Crystal; Case; Theory; Remark; BDE at 0 K [eV]
the gas-phase dissociation Co(SiCl3)(CO)3 → Co(SiCl3)(CO)2 + CO; -; B2GP-PLYP-D3(BJ)//ωB97X-D3(BJ); "not checked against measurements; the double hybrid and the other functionals disagree; a ground state's spin is unsure"; 2.92
reaction TiHCl3(g) → TiHCl2(g) + Cl(g); -; CCSD(T)//ωB97X-D3(BJ); "not checked against measurements; some of this molecule's thresholds have a large triples correction"; 4.31
cleavage of the RhCl(PF3)–PF3 bond in gas-phase RhCl(PF3)2; -; B2GP-PLYP-D3(BJ)//ωB97X-D3(BJ); "not checked against measurements; a ground state's spin is unsure"; 2.30
IrI → Ir + I (gas phase); -; ωB97M-V//ωB97X-D3(BJ); "not checked against measurements; includes a large, rough spin-orbit shift"; 2.57
gas-phase dissociation VO(OiPr)3 → VO(OiPr)2 + OiPr; -; r2SCAN-D4//ωB97X-D3(BJ); not checked against measurements; 3.92
reaction BiOCl(g) → BiO(g) + Cl(g); -; r2SCAN-D4//ωB97X-D3(BJ); not checked against measurements; 2.97
reaction Zn(NH2)(g) → Zn(g) + NH2(g); -; B2GP-PLYP-D3(BJ)//ωB97X-D3(BJ); not checked against measurements; 1.03
reaction NbOF(g) → NbO(g) + F(g); -; B2GP-PLYP-D3(BJ)//ωB97X-D3(BJ); not checked against measurements; 5.79
reaction Cu(C2H4)(g) → Cu(g) + C2H4(g); -; r2SCAN-D4//ωB97X-D3(BJ); not checked against measurements; 0.46
gas-phase dissociation NMe3 → CH2NMe2 + H; parent molecule: trimethylamine; B2GP-PLYP-D3(BJ)//ωB97X-D3(BJ); not checked against measurements; 3.79
gas-phase dissociation Ir(EtCp)(CO)2 → Ir(CO)2 + EtCp; -; B2GP-PLYP-D3(BJ)//ωB97X-D3(BJ); not checked against measurements; 4.45
reaction CF3SO3H(g) → CF2SO2OH(g) + F(g); parent molecule: trifluoromethanesulfonic acid; PBE0-D3(BJ)//ωB97X-D3(BJ); not checked against measurements; 5.06